Computed values

reaction RhCl(CO)2* → RhCl(CO)* + CO* on Si-terminated MnP-type RhSi(011) (axes b < a < c) precovered with 7.6 CH3 per nm², periodic surface cell of 1.58 square nanometres by harmonic transition-state theory on RPBE//rev-vdW-DF2 (remark: the layer rearranges into a higher form than its reference, and a lower one may exist; the search may have missed a lower arrangement of the layer; the barrier may be far too high, as the top wasn't joined to the reactant; no saddle, as the path falls straight to the products; may be too fast, as any rise to the separated fragments isn't counted) → common logarithm of the reaction probability per surface collision from the gas phase at 300 °C, layer blocking not included -15.0
elementary step MoF5* → MoF4* + F* on O-covered Mo(110) with 10.7 preadsorbed O atoms per nm², periodic surface cell of 1.12 square nanometres by harmonic transition-state theory on rev-vdW-DF2 (remark: this method missed its lab check on clean surfaces' barriers; the layer has a lower arrangement that the search missed; the barrier may be too high, as the path starts above the reactants' lowest state; the layer rearranges into a higher form than its reference, and a lower one may exist; may be too fast, as any rise to the separated fragments isn't counted) → common logarithm of the reaction probability per surface collision from the gas phase at 300 °C, layer blocking not included -0.1
bond cleavage in HCOOH* yielding COOH* and H* on the (211) facet of Rh after preadsorption of 1.7 C5H4Et per nm², periodic surface cell of 1.78 square nanometres by harmonic transition-state theory on rev-vdW-DF2 (remark: this method missed its lab check on clean surfaces' barriers; any barrier to entering the layer is left out) → common logarithm of the reaction probability per surface collision from the gas phase at 300 °C, layer blocking not included 0.0
the reaction Si2Cl6* → SiCl2SiCl3* + Cl* on Si-terminated Mo3Si(110) precovered with 14.8 F per nm², 1.35 nm² cell by harmonic transition-state theory on r2SCAN+rVV10//rev-vdW-DF2 (remark: the same calculation in rev-vdW-DF2 missed its lab check on clean surfaces' barriers; the layer has a lower arrangement that the search missed; the surface itself rearranges; counts from the reactant's rearranged layer; the top may be too high, as its layer is in a higher form than the reactant's; may include a further rebuilding of the surface; a lower path may have been missed; may be too fast, as any rise to the separated fragments isn't counted) → common logarithm of the reaction probability per surface collision from the gas phase at 300 °C, layer blocking not included -21.9
the reaction SiH4* → SiH3* + H* on Si-terminated CoSi2(111) precovered with 4.0 (Cp) per nm², 1.49 nm² cell by harmonic transition-state theory on RPBE//rev-vdW-DF2 (remark: the layer has a lower arrangement that the search missed; the barrier may be too high, as the path starts above the reactants' lowest state; the saddle has no imaginary mode on a rigid slab; the layer rearranges into a higher form than its reference, and a lower one may exist; DFT didn't follow the whole path) → common logarithm of the reaction probability per surface collision from the gas phase at 300 °C, layer blocking not included -14.9
reaction Ti(CH3)Cl3* → TiCl3* + CH3* on Al-terminated γ-TiAl(110) precovered with 8.8 Cl per nm², periodic surface cell of 1.37 square nanometres by harmonic transition-state theory on RPBE//rev-vdW-DF2 (remark: the layer has a lower arrangement that the search missed; the surface itself rearranges; counts from the reactant's rearranged layer; the top may be too high, as its layer is in a higher form than the reactant's; the search may have missed a lower arrangement of the layer; may include a further rebuilding of the surface; the layer is metastable; no saddle, and the path may rise further; may be too fast, as any rise to the separated fragments isn't counted) → common logarithm of the reaction probability per surface collision from the gas phase at 300 °C, layer blocking not included -40.5
the reaction N2H4* → NH2NH* + H* on Ru(0001) precovered with 5.9 CH3 per nm², 1.02 nm² cell by harmonic transition-state theory on RPBE//rev-vdW-DF2 (remark: any barrier to entering the layer is left out) → common logarithm of the reaction probability per surface collision from the gas phase at 300 °C, layer blocking not included -7.7
reaction H2* → 2 H* on Si-terminated tetragonal WSi2(112) precovered with 14.5 Si per nm², periodic surface cell of 1.24 square nanometres by harmonic transition-state theory on optB88-vdW//rev-vdW-DF2 (remark: the same calculation in rev-vdW-DF2 missed its lab check on clean surfaces' barriers; the surface itself rearranges; the layer rearranges into a lower form than its reference; the search may have missed a lower arrangement of the layer) → log₁₀ of the surface reaction probability per collision from the gas phase at 300 °C -4.1
reaction Al(CH3CH(CH2)CH3)3* → Al(CH3CH(CH2)CH3)2* + CH3CH(CH2)CH3* on Al/Ni-terminated NiAl(110) precovered with 1.8 dmap per nm², 1.64 nm² cell, dmap: 1-dimethylamino-2-propoxide by harmonic transition-state theory on r2SCAN+rVV10//rev-vdW-DF2 (remark: the same calculation in rev-vdW-DF2 missed its lab check on clean surfaces' barriers; the layer rearranges into a higher form than its reference, and a lower one may exist; the search may have missed a lower arrangement of the layer; any barrier to entering the layer is left out; may be too fast, as any rise to the separated fragments isn't counted) → common logarithm of the reaction probability per surface collision from the gas phase at 300 °C, layer blocking not included -6.6
reaction AlH3(N(CH3)3)* → AlH2(N(CH3)3)* + H* on Al/Ir-terminated IrAl(110) precovered with 3.9 Al per nm², periodic surface cell of 1.02 square nanometres by harmonic transition-state theory on rev-vdW-DF2 (remark: this method missed its lab check on clean surfaces' barriers; the barrier may be far too high, as the path may not begin at the reactant's lowest pose; the saddle has no imaginary mode on a rigid slab; an earlier saddle may be higher; may be too fast, as any rise to the separated fragments isn't counted) → log₁₀ of the surface reaction probability per collision from the gas phase at 300 °C 0.0
reaction Pt(CH3)2(CO)2* → Pt(CH3)(CO)2* + CH3* on Si-terminated PtSi(011) (axes b < a < c) precovered with 2.5 H per nm², periodic surface cell of 1.58 square nanometres by harmonic transition-state theory on rev-vdW-DF2 (remark: this method missed its lab check on clean surfaces' barriers; may be too fast, as any rise to the separated fragments isn't counted) → common logarithm of the reaction probability per surface collision from the gas phase at 300 °C, layer blocking not included 0.0
the reaction CH3CH2OH* → CH2CH2OH* + H* on Ir(111) precovered with 7.8 CO per nm², 1.03 nm² cell by harmonic transition-state theory on rev-vdW-DF2 (remark: this method missed its lab check on clean surfaces' barriers; the barrier may be too high, as the path starts above the reactants' lowest state; the layer rearranges into a higher form than its reference, and a lower one may exist) → common logarithm of the reaction probability per surface collision from the gas phase at 300 °C, layer blocking not included -10.5
reaction H2* → 2 H* on Al/Rh-terminated RhAl(110) precovered with 6.9 Cl per nm², periodic surface cell of 1.01 square nanometres by harmonic transition-state theory on RPBE//rev-vdW-DF2 (remark: any barrier to entering the layer is left out) → common logarithm of the reaction probability per surface collision from the gas phase at 300 °C, layer blocking not included -1.3
the reaction Si3H8* → SiH3SiH2* + SiH3* on Si-terminated TaSi2(10-12) precovered with 7.9 CH3 per nm², 1.53 nm² cell by harmonic transition-state theory on optB88-vdW//rev-vdW-DF2 (remark: the same calculation in rev-vdW-DF2 missed its lab check on clean surfaces' barriers; the layer has a lower arrangement that the search missed; the surface itself rearranges; counts from the reactant's rearranged layer; the top may be too high, as its layer is in a higher form than the reactant's; any barrier to entering the layer is left out; further bonds break past the saddle) → common logarithm of the reaction probability per surface collision from the gas phase at 300 °C, layer blocking not included -13.0
Si2Cl6* dissociation to SiCl2SiCl3* and Cl* on the Co/Si-terminated CoSi(100) surface at a preadsorbed Co coverage of 20.5 nm⁻², periodic surface cell of 1.17 square nanometres by harmonic transition-state theory on r2SCAN+rVV10//rev-vdW-DF2 (remark: the same calculation in rev-vdW-DF2 missed its lab check on clean surfaces' barriers; the energy of spin polarization is rev-vdW-DF2's; the slab's lower magnetic state isn't used; may be too fast, as any rise to the separated fragments isn't counted; further bonds break past the saddle) → log₁₀ of the surface reaction probability per collision from the gas phase at 300 °C 0.0
reaction Cu(dmap)2* → Cu(dmap)* + dmap* on Al-terminated θ-CuAl2(001) precovered with 5.5 C2H5 per nm², 1.83 nm² cell, dmap: 1-dimethylamino-2-propoxide by harmonic transition-state theory on rev-vdW-DF2 (remark: this method missed its lab check on clean surfaces' barriers; the surface itself rearranges; the layer rearranges into a higher form than its reference, and a lower one may exist; any barrier to entering the layer is left out; may be too fast, as any rise to the separated fragments isn't counted) → common logarithm of the reaction probability per surface collision from the gas phase at 300 °C, layer blocking not included -6.1